First-principles data

| crystal | symmetry | system | theory | remark | result |
|---|---|---|---|---|---|
| indium monobismuthide | P4/nmm, no. 129 | Te substitutional on Bi (TeBi), 1 in 16 | OFR2 | doubtful: it includes the strain energy of another functional's geometry | substitution energy -0.5 eV |
| Al2Co10Mo2NbTa | Imm2, no. 44 | - | DFT (PBEsol) | - | cell volume per atom 12 A^3/atom |
| UPS | P4/nmm, no. 129 | Sb substitutional on S (SbS), 12.5% Sb | HSEsol | - | net spin magnetic moment per cell 16.6 μB; maximum local spin moment 1.900 μB |
| TlAsTe2 | R3m, no. 160 | neutral Tl-site vacancy (VTl), 28-atom cell, from the pure elements | PET-OMAD-S (machine-learned potential) | - | defect formation enthalpy ΔHf 0.5 eV |
| LaScHfPt2 | I-4m2 | - | r2SCAN meta-GGA | - | ΔHf -1.1 eV atom⁻¹ |
| Ta2SbO7F | Cmmm, no. 65 | - | HSE06 hybrid DFT | - | crystal density 7.774 g/cm³; mean nearest-neighbour distance 1.958 angstrom; unit cell dimension a 6.431 angstrom; b 10.70 angstrom; lattice parameter c 3.816 angstrom; average nearest-neighbor distance around Ta (CN = 7) 2.027 angstrom |
| Fe4TaSc | F-43m, no. 216 | Nb substitutional on Ta (NbTa), 1 in 4 | MS-B86bl | - | density of states within about 0.4 eV of the Fermi energy 0.682 states/eV per atom; electron spin polarization in an energy window around EF -3.48 %; net spin magnetic moment per cell 26.83 μB; maximum local spin moment 2.083 μB |
| ScY2LaP4 | P2/m, no. 10 | Sn substitutional on P (SnP) (next to 1 La, 2 Sc and 3 Y), 1 in 16 | HSE06 hybrid DFT | - | substitution energy 3.0 eV |